First-principles data

Compound; Symmetry; Method; Interband ε_2 at 3 eV; Interband ε_2 at 5 eV
rhombohedral CaHfBi2 intermetallic; R3m, rhombohedral; r2SCAN+rVV10; 13; 11